First-principles data

Ag in Fm-3m, free-standing wire, 1.55 nm across and running along [100],, 45 atoms per repeat, 300 K, current along the wire / PBEsol on rescaled r2SCAN geometries (remark: not checked against measurements) / ballistic conductance (Fermi level shifted by -0.2 eV): 16.5 G₀ / ballistic conductance (Fermi level shifted by -0.1 eV): 17.3 G₀ / ballistic conductance (Fermi level shifted by +0.1 eV): 19.6 G₀ / ballistic conductance (Fermi level shifted by +0.2 eV): 16.6 G₀
AlRu in Pm-3m, free-standing wire, 0.57 nm across and running along [111],, 10 atoms per repeat, as Al5Ru5, 300 K, current along the wire / r2SCAN (remark: not checked against measurements; magnetic here, unlike the bulk, perhaps spuriously; a lower magnetic state may have been missed) / ballistic conductance: 1.47 G₀ / ballistic conductance per cross-sectional area: 0.443 ×10¹⁵ S/m² / ratio to the bulk's ballistic conductance per area: 0.319 / ratio to the bulk's conductivity (at the same constant relaxation time): 0.179 / share of the ballistic conductance in the majority spin channel: 43 %
Ni<sub>2</sub>Si in Pnma, free-standing wire, 0.64 nm across and running along [001],, 21 atoms per repeat, as Ni14Si7, 300 K, current along the wire / RPBE on rescaled r2SCAN geometries (remark: not checked against measurements; very sensitive to the Fermi level) / ballistic conductance (Fermi level shifted by -0.2 eV): 3.62 G₀ / ballistic conductance (Fermi level shifted by -0.1 eV): 3.16 G₀ / ballistic conductance (Fermi level shifted by +0.1 eV): 3.44 G₀ / ballistic conductance (Fermi level shifted by +0.2 eV): 2.74 G₀
Al in Fm-3m, free-standing 0.45 nm diameter [111] nanowire, 7 atoms per repeat, 300 K, current along the wire / RPBE on rescaled r2SCAN geometries (remark: not checked against measurements) / ballistic conductance (Fermi level shifted by -0.2 eV): 1.98 G₀ / ballistic conductance (Fermi level shifted by -0.1 eV): 2.00 G₀ / ballistic conductance (Fermi level shifted by +0.1 eV): 2.03 G₀ / ballistic conductance (Fermi level shifted by +0.2 eV): 2.53 G₀
Ru in P6<sub>3</sub>/mmc, free-standing wire, 0.49 nm across and running along [0001],, 6 atoms per repeat, 300 K, current along the wire / PBEsol on rescaled r2SCAN geometries (remark: not checked against measurements) / ballistic conductance: 3.92 G₀ / ballistic conductance per cross-sectional area: 1.61 ×10¹⁵ S/m² / ratio to the bulk's ballistic conductance per area: 0.952 / ratio to the bulk's conductivity (at the same constant relaxation time): 0.595 / share of the ballistic conductance in the majority spin channel: 39 %
W in Im-3m, free-standing wire, 0.61 nm across and running along [111],, 5 atoms per repeat, 300 K, current along the wire / RPBE on rescaled r2SCAN geometries (remark: not checked against measurements) / ballistic conductance: 6.18 G₀ / ballistic conductance per cross-sectional area: 1.62 ×10¹⁵ S/m² / ratio to the bulk's ballistic conductance per area: 1.88 / ratio to the bulk's conductivity (at the same constant relaxation time): 1.14
Mo in Im-3m, free-standing wire, 0.94 nm across and running along [111],, 12 atoms per repeat, 300 K, current along the wire / PBEsol on rescaled r2SCAN geometries (remark: not checked against measurements; functionals differ widely on its moments; the k-mesh may miscount a channel) / ballistic conductance (Fermi level shifted by -0.2 eV): 11.9 G₀ / ballistic conductance (Fermi level shifted by -0.1 eV): 11.5 G₀ / ballistic conductance (Fermi level shifted by +0.1 eV): 12.4 G₀ / ballistic conductance (Fermi level shifted by +0.2 eV): 15.2 G₀
Al3Sc in Pm-3m, free-standing 2.16 nm diameter [100] nanowire, 88 atoms per repeat, as Al66Sc22, 300 K, current along the wire / r2SCAN (remark: not checked against measurements; the k-mesh may miscount a channel) / ballistic conductance: 17.0 G₀ / ballistic conductance per cross-sectional area: 0.360 ×10¹⁵ S/m² / ratio to the bulk's ballistic conductance per area: 0.619 / ratio to the bulk's conductivity (at the same constant relaxation time): 0.354
NbAs in I41md, free-standing 0.96 nm diameter [110] nanowire, 20 atoms per repeat, as Nb10As10, 300 K, current along the wire / RPBE on rescaled r2SCAN geometries (remark: not checked against measurements; partly reconstructed from the ideal cut) / ballistic conductance: 3.38 G₀ / ballistic conductance per cross-sectional area: 0.357 ×10¹⁵ S/m² / ratio to the bulk's ballistic conductance per area: 5.93 / ratio to the bulk's conductivity (at the same constant relaxation time): 4.55
CuAl2 in I4/mcm, free-standing 1.91 nm diameter [001] nanowire, 96 atoms per repeat, as Al64Cu32, 300 K, current along the wire / PBEsol on rescaled r2SCAN geometries (remark: not checked against measurements; the k-mesh may miscount a channel) / ballistic conductance: 25.1 G₀ / ballistic conductance per cross-sectional area: 0.673 ×10¹⁵ S/m² / ratio to the bulk's ballistic conductance per area: 0.589 / ratio to the bulk's conductivity (at the same constant relaxation time): 0.361
Au in Fm-3m, free-standing 0.87 nm diameter [100] nanowire, 14 atoms per repeat, 300 K, current along the wire / PBEsol on rescaled r2SCAN geometries (remark: not checked against measurements; partly reconstructed from the ideal cut) / ballistic conductance: 7.93 G₀ / ballistic conductance per cross-sectional area: 1.05 ×10¹⁵ S/m² / ratio to the bulk's ballistic conductance per area: 1.19 / ratio to the bulk's conductivity (at the same constant relaxation time): 0.979
TiSi in Pnma, free-standing wire, 0.56 nm across and running along [010],, 6 atoms per repeat, as Ti3Si3, 300 K, current along the wire / PBEsol on rescaled r2SCAN geometries (remark: not checked against measurements) / ballistic conductance (Fermi level shifted by -0.2 eV): 1.97 G₀ / ballistic conductance (Fermi level shifted by -0.1 eV): 1.93 G₀ / ballistic conductance (Fermi level shifted by +0.1 eV): 1.31 G₀ / ballistic conductance (Fermi level shifted by +0.2 eV): 1.54 G₀
Ta in Im-3m, free-standing 1.33 nm diameter [110] nanowire, 36 atoms per repeat, 300 K, current along the wire / RPBE on rescaled r2SCAN geometries (remark: not checked against measurements; functionals differ widely on its moments; the k-mesh may miscount a channel) / ballistic conductance: 10.5 G₀ / ballistic conductance per cross-sectional area: 0.574 ×10¹⁵ S/m² / ratio to the bulk's ballistic conductance per area: 0.341 / ratio to the bulk's conductivity (at the same constant relaxation time): 0.124 / share of the ballistic conductance in the majority spin channel: 49 %
TaP in I4<sub>1</sub>md, free-standing wire, 0.98 nm across and running along [100],, 16 atoms per repeat, as Ta8P8, 300 K, current along the wire / PBEsol on rescaled r2SCAN geometries (remark: not checked against measurements) / ballistic conductance: 2.20 G₀ / ballistic conductance per cross-sectional area: 0.228 ×10¹⁵ S/m² / ratio to the bulk's ballistic conductance per area: 4.47 / ratio to the bulk's conductivity (at the same constant relaxation time): 1.39 / share of the ballistic conductance in the majority spin channel: 74 %
Nb in Im-3m, free-standing wire, 1.34 nm across and running along [110],, 36 atoms per repeat, 300 K, current along the wire / PBEsol + non-self-consistent spin-orbit coupling on rescaled r2SCAN geometries (remark: not checked against measurements; functionals differ widely on its moments; the k-mesh may miscount a channel) / ballistic conductance (Fermi level shifted by -0.2 eV): 8.92 G₀ / ballistic conductance (Fermi level shifted by -0.1 eV): 10.8 G₀ / ballistic conductance (Fermi level shifted by +0.1 eV): 9.71 G₀ / ballistic conductance (Fermi level shifted by +0.2 eV): 9.79 G₀
Os in P6<sub>3</sub>/mmc, free-standing wire, 1.16 nm across and running along [10-10],, 36 atoms per repeat, 300 K, current along the wire / r2SCAN (remark: not checked against measurements; magnetic here, unlike the bulk, perhaps spuriously; functionals differ widely on its moments) / ballistic conductance (Fermi level shifted by -0.2 eV): 7.48 G₀ / ballistic conductance (Fermi level shifted by -0.1 eV): 6.17 G₀ / ballistic conductance (Fermi level shifted by +0.1 eV): 7.74 G₀ / ballistic conductance (Fermi level shifted by +0.2 eV): 7.25 G₀
RhSi in P2<sub>1</sub>3, free-standing wire, 0.86 nm across and running along [110],, 30 atoms per repeat, as Rh15Si15, 300 K, current along the wire / r2SCAN (remark: not checked against measurements; magnetic here, unlike the bulk, perhaps spuriously; functionals differ widely on its moments; another spin state competes; the k-mesh may miscount a channel) / ballistic conductance (Fermi level shifted by -0.2 eV): 1.55 G₀ / ballistic conductance (Fermi level shifted by -0.1 eV): 0.875 G₀ / ballistic conductance (Fermi level shifted by +0.1 eV): 1.05 G₀ / ballistic conductance (Fermi level shifted by +0.2 eV): 1.36 G₀
NiSi<sub>2</sub> in Fm-3m, free-standing wire, 0.43 nm across and running along [100],, 6 atoms per repeat, as Ni2Si4, 300 K, current along the wire / r2SCAN (remark: not checked against measurements; partly reconstructed from the ideal cut; gapped, so only thermal carriers conduct and the value is very unsure) / ballistic conductance: 0.0708 G₀ / ballistic conductance per cross-sectional area: 0.0379 ×10¹⁵ S/m² / ratio to the bulk's ballistic conductance per area: 0.0725 / ratio to the bulk's conductivity (at the same constant relaxation time): 0.0221
AlRh in Pm-3m, free-standing wire, 0.48 nm across and running along [100],, 4 atoms per repeat, as Al2Rh2, 300 K, current along the wire / RPBE on rescaled r2SCAN geometries (remark: not checked against measurements) / ballistic conductance (Fermi level shifted by -0.2 eV): 2.00 G₀ / ballistic conductance (Fermi level shifted by -0.1 eV): 2.00 G₀ / ballistic conductance (Fermi level shifted by +0.1 eV): 2.35 G₀ / ballistic conductance (Fermi level shifted by +0.2 eV): 2.22 G₀
NiSi in Pnma, free-standing 0.47 nm diameter [001] nanowire, 8 atoms per repeat, as Ni4Si4, 300 K, current along the wire / RPBE on rescaled r2SCAN geometries (remark: not checked against measurements) / ballistic conductance (Fermi level shifted by -0.2 eV): 1.55 G₀ / ballistic conductance (Fermi level shifted by -0.1 eV): 2.09 G₀ / ballistic conductance (Fermi level shifted by +0.1 eV): 2.26 G₀ / ballistic conductance (Fermi level shifted by +0.2 eV): 1.90 G₀
AlIr in Pm-3m, free-standing wire, 0.83 nm across and running along [100],, 12 atoms per repeat, as Al6Ir6, 300 K, current along the wire / PBEsol + non-self-consistent spin-orbit coupling on rescaled r2SCAN geometries (remark: not checked against measurements) / ballistic conductance: 6.00 G₀ / ballistic conductance per cross-sectional area: 0.866 ×10¹⁵ S/m² / ratio to the bulk's ballistic conductance per area: 2.66 / ratio to the bulk's conductivity (at the same constant relaxation time): 2.13
Co in P6<sub>3</sub>/mmc, free-standing wire, 0.85 nm across and running along [0001],, 22 atoms per repeat, 300 K, current along the wire / r2SCAN on rescaled PBEsol geometries (remark: not checked against measurements) / ballistic conductance (Fermi level shifted by -0.2 eV): 7.39 G₀ / ballistic conductance (Fermi level shifted by -0.1 eV): 7.39 G₀ / ballistic conductance (Fermi level shifted by +0.1 eV): 7.93 G₀ / ballistic conductance (Fermi level shifted by +0.2 eV): 6.91 G₀
CoSi<sub>2</sub> in Fm-3m, free-standing wire, 1.63 nm across and running along [110],, 63 atoms per repeat, as Co21Si42, 300 K, current along the wire / PBEsol on rescaled r2SCAN geometries (remark: not checked against measurements; the k-mesh may miscount a channel) / ballistic conductance (Fermi level shifted by -0.2 eV): 17.2 G₀ / ballistic conductance (Fermi level shifted by -0.1 eV): 15.9 G₀ / ballistic conductance (Fermi level shifted by +0.1 eV): 16.8 G₀ / ballistic conductance (Fermi level shifted by +0.2 eV): 16.8 G₀
MoSi<sub>2</sub> in I4/mmm, free-standing wire, 0.44 nm across and running along [001],, 9 atoms per repeat, as Mo3Si6, 300 K, current along the wire / RPBE on rescaled r2SCAN geometries (remark: not checked against measurements; partly reconstructed from the ideal cut) / ballistic conductance: 1.59 G₀ / ballistic conductance per cross-sectional area: 0.789 ×10¹⁵ S/m² / ratio to the bulk's ballistic conductance per area: 6.05 / ratio to the bulk's conductivity (at the same constant relaxation time): 5.43 / share of the ballistic conductance in the majority spin channel: 33 %